First-principles data

InGaZnO₄ in the amorphous phase, O atom (neighbours Ga at 1.80 Å (which has 4 O), Zn at 1.91 Å (4 O), In at 2.18 Å (5 O)), pristine, quenched model 1, 1 eV broadening, energies calibrated against the measured ZnO peak
functional: r²SCAN with a full core hole
remark: not checked against measurements; a learned potential made the glass
peak cross-section of the O K-edge absorption (1st of 3 peaks): 0.99 Mb
peak cross-section of the O K-edge absorption (2nd of 3 peaks): 0.83 Mb
peak cross-section of the O K-edge absorption (3rd of 3 peaks): 0.40 Mb

amorphous SiO₂ with 4.1 OH per 100 Å² of surface, MoOF4 adsorbed, 1.45 nm² periodic slab, gas held at 10 Pa
functional: transition-state theory on HSE06-D3(BJ)//r²SCAN+rVV10
remark: not checked against measurements; one patch of a glass that a learned potential made; the slab has a lower form
log10 of the equilibrium fractional coverage by the intact molecule, ignoring reactions (250 °C): -4.6